Simulation summary

DFT-LDA predicts that RuRh [P4/mmm] (remark: doubtful) has a ΔH_mix from the Fm-3m end members Rh and Ru of 3.466 meV per atom.
hybrid DFT (HSE06) predicts that Ru3Rh [Pm-3m] (remark: doubtful: it includes the strain energy of another functional's geometry) has a ΔH_mix from the Fm-3m end members Rh and Ru of -3.974 meV per atom.